DFT results

rhombohedral Y8CTe4S3 in No. 166 was studied in r2SCAN meta-GGA, where its DOS at EF with SOC equals 0.34 per eV per atom.
Within r2SCAN meta-GGA, Ba2Ir2In in C2/c is found to have a DOS at EF with SOC of 0.50 per eV per atom.
hexagonal ReCeH9 in No. 194 was studied in r2SCAN meta-GGA, where its DOS at EF with SOC equals 0.23 per eV per atom.
Within r2SCAN meta-GGA, cubic IrSrGe in No. 198 is found to have a DOS at EF with SOC of 0.69 per eV per atom.
monoclinic RhAcKO3 in No. 12 was studied in r2SCAN meta-GGA, where its DOS at EF with SOC equals 0.16 per eV per atom.
Within r2SCAN meta-GGA, orthorhombic CuPtFe2 in No. 65 is found to have a DOS at EF with SOC of 0.51 per eV per atom and an E_coh (SOC) of 4.69 eV per atom.
γ-magnesium silver antimonide was studied in r2SCAN+rVV10, where its DOS at EF with SOC equals 0.12 per eV per atom.
Within r2SCAN meta-GGA, tetragonal InWHf2 in No. 123 is found to have a DOS at EF with SOC of 0.48 per eV per atom.
tetragonal Sn2AlY in No. 123 was studied in r2SCAN meta-GGA, where its DOS at EF with SOC equals 0.40 per eV per atom.
Within r2SCAN meta-GGA, WCr4Ru in F-43m is found to have a DOS at EF with SOC of 0.79 per eV per atom and an E_coh (SOC) of 4.33 eV per atom.
monoclinic PtCu2O5 in No. 15 was studied in r2SCAN+U, where its DOS at EF with SOC equals 0.14 per eV per atom.
Within r2SCAN+rVV10, monoclinic In3HoDy2Te6 in No. 12 is found to have a DOS at EF with SOC of 0.018 per eV per atom.
K3U3GeS8 in R-3m was studied in r2SCAN+rVV10, where its DOS at EF with SOC equals 0.28 per eV per atom.
orthorhombic Ga5Au7La in No. 44 was studied in r2SCAN meta-GGA, where its DOS at EF with SOC equals 0.25 per eV per atom.
orthorhombic IrLa2S5 in No. 55 was studied in r2SCAN meta-GGA, where its DOS at EF with SOC equals 0.60 per eV per atom and its E_coh (SOC) equals 5.26 eV per atom.
Within r2SCAN meta-GGA, tetragonal RhRuTa2 in No. 139 is found to have a DOS at EF with SOC of 1.03 per eV per atom and an E_coh (SOC) of 6.99 eV per atom.